{"formula": "chalcopyrite MgSnSb2", "xc": "r2SCAN+rVV10", "compression modulus [GPa]": 42}
{"formula": "Mg3Se2S", "sg": "Cc", "xc": "r2SCAN+rVV10", "compression modulus [GPa]": 54}
{"formula": "trigonal CoIr", "sg": "P-3m1", "xc": "r2SCAN", "compression modulus [GPa]": 288}
{"formula": "monoclinic Ga2Al4O9", "sg": "C2/m", "xc": "r2SCAN", "compression modulus [GPa]": 197}
{"formula": "Mn(H2PO3)(H2PO2)", "sg": "Cc", "xc": "r2SCAN+U+rVV10", "compression modulus [GPa]": 25}
{"formula": "cubic Zr7Ni8Sb8", "sg": "F-43m", "xc": "r2SCAN", "compression modulus [GPa]": 125}
{"formula": "tetragonal GaVO4 (gallium orthovanadate)", "sg": "P42/nmc", "xc": "r2SCAN", "compression modulus [GPa]": 180}
{"formula": "trigonal Hf10Ga3PbSnC6", "sg": "P3m1", "xc": "PBEsol", "compression modulus [GPa]": 140}
{"formula": "cubic Ti6PdAu", "sg": "Pm-3", "xc": "r2SCAN", "compression modulus [GPa]": 142}
{"formula": "tetragonal Y4GaTe3", "sg": "P4122", "xc": "r2SCAN", "compression modulus [GPa]": 59}
{"formula": "triclinic VMo6S8", "sg": "P1", "xc": "r2SCAN", "compression modulus [GPa]": 76}
{"formula": "SrUPt2", "sg": "Pmmn", "xc": "r2SCAN", "compression modulus [GPa]": 69}
{"formula": "trigonal BeTiN2", "sg": "P3m1", "xc": "r2SCAN", "compression modulus [GPa]": 238}
{"formula": "Tl2Mg12Cd4InAlSe18", "sg": "Pm", "xc": "r2SCAN", "compression modulus [GPa]": 46}
{"formula": "Hf3CoIrCuInSb2", "sg": "P3m1", "xc": "r2SCAN", "compression modulus [GPa]": 142}
{"formula": "cubic La3ThN4", "sg": "Pm-3m", "xc": "r2SCAN", "compression modulus [GPa]": 147}